Computed values

With rev-vdW-DF2, we obtain for an ordered monolayer of the alkene C14H28 (Si-H* + R-CH=CH2 → Si-CH2CH2R*, R = dodecyl) on H-passivated Si(110) surface with one H per top-layer Si (3.19 molecules per nm², 2 per cell) (remark: this kind of calculation missed its lab check; such changes were mostly too negative) a change in work function on coating (the step in the vacuum level, with no band bending) of -0.53 eV.
With r²SCAN+rVV10 on rev-vdW-DF2 geometries, we obtain for an ordered monolayer of C6H6O (R-OH → RO* + H*, R = phenyl, H* on a surface anion) on bare (110)-oriented RuO2 surface (2.55 molecules per nm², 1 per cell) (remark: this kind of calculation missed its lab check; r2SCAN+rVV10's magnetism here may be an artefact; such changes were mostly too negative; without spin, though the layer may be magnetic) a change in work function on coating of -0.68 eV.
Calculations on an ordered monolayer of the thiol C8H18S (R-SH → RS* + H*, R = octyl, H* on a surface anion) on pristine (001) facet of monoclinic-phase ZrO2 (2.48 molecules per nm², 2 per cell) with r²SCAN+rVV10 on rev-vdW-DF2 geometries (remark: this kind of calculation missed its lab check; such changes were mostly too negative; the surface may rebuild to a lower form; includes a rearrangement of the surface) yield a change in work function on coating (the step in the vacuum level, with no band bending) of -0.64 eV.
With optB88-vdW on rev-vdW-DF2 geometries, we obtain for an ordered monolayer of the phosphonic acid C12H24F3O3P (R-PO(OH)2 → RPO3H* + H*, R = 12,12,12-trifluorododecyl, H* on a surface anion) on bare AlN(10-10) (4.32 molecules per nm², 2 per cell) (remark: this kind of calculation missed its lab check; such changes were mostly too negative; protons moved, so the layer isn't quite the equation's product; the molecules pull a cation off the surface, and may etch it) a change in work function on coating (the step in the vacuum level, with no band bending) of 0.60 eV.
With r²SCAN+rVV10 on rev-vdW-DF2 geometries, we obtain for an ordered monolayer of the carboxylic acid C19H38O2 (R-COOH → RCOO* + H*, R = octadecyl, H* on a surface anion) on bare (10-10)-oriented GaN surface (4.06 molecules per nm², 2 per cell) (remark: this kind of calculation missed its lab check; such changes were mostly too negative) a change in work function on coating (the step in the vacuum level, with no band bending) of -0.98 eV.
Calculations on an ordered monolayer of the amine C18H39N (R-NH2 → RNH2*, R = octadecyl) on clean Ta(110) single-crystal surface (4.35 molecules per nm², 1 per cell) with BEEF-vdW on rev-vdW-DF2 geometries (remark: this kind of calculation missed its lab check; such changes were mostly too negative) yield a change in work function on coating of -2.77 eV.
Calculations on an ordered monolayer of the alkene C14H28 (C-H* + R-CH=CH2 → C-CH2CH2R*, R = dodecyl) on diamond(111) with complete H termination of the top C atoms, one H each (4.56 molecules per nm², 1 per cell) with optB88-vdW on rev-vdW-DF2 geometries (remark: this kind of calculation missed its lab check; such changes were mostly too negative) yield a change in work function on coating (the step in the vacuum level, with no band bending) of -0.43 eV.
Calculations on an ordered monolayer of the sulfonic acid C18H38O3S (R-SO3H → RSO3* + H*, R = octadecyl, H* on a surface anion) on bare (010) facet of the β polymorph of Ga2O3 (4.37 molecules per nm², 3 per cell) with rev-vdW-DF2 (remark: this kind of calculation missed its lab check; such changes were mostly too negative) yield a change in work function on coating (the step in the vacuum level, with no band bending) of -1.21 eV.
Calculations on an ordered monolayer of the phosphonic acid C18H39O3P (R-PO(OH)2 → RPO3H* + ½ H2, R = octadecyl) on bare (100)-oriented ZrN surface (3.82 molecules per nm², 2 per cell) with BEEF-vdW on rev-vdW-DF2 geometries (remark: this kind of calculation missed its lab check; such changes were mostly too negative) yield a change in work function on coating of 0.32 eV.
With BEEF-vdW on rev-vdW-DF2 geometries, we obtain for an ordered monolayer of the phosphonic acid C4H11O3P (R-PO(OH)2 → RPO3H* + H*, R = butyl, H* on a surface anion) on bare (100)-oriented MgO surface (3.79 molecules per nm², 1 per cell) (remark: this kind of calculation missed its lab check; such changes were mostly too negative) a change in work function on coating (the step in the vacuum level, with no band bending) of 1.11 eV.
With r²SCAN+rVV10 on rev-vdW-DF2 geometries, we obtain for an ordered monolayer of the amine C6H7N (R-NH2 → RNH2*, R = phenyl) on clean Ti(0001) single-crystal surface (3.37 molecules per nm², 1 per cell) (remark: this kind of calculation missed its lab check; r2SCAN+rVV10's magnetism here may be an artefact; such changes were mostly too negative; a ring has leant over, and binds through its carbons; without spin, though the layer may be magnetic) a change in work function on coating of -2.30 eV.
Calculations on an ordered monolayer of the carboxylic acid C13H10O2 (R-COOH → RCOO* + ½ H2, R = biphenyl-4-yl) on bare (110)-oriented NiAl surface (4.33 molecules per nm², 2 per cell) with r²SCAN+rVV10 on rev-vdW-DF2 geometries (remark: this kind of calculation missed its lab check; such changes were mostly too negative) yield a change in work function on coating of -2.25 eV.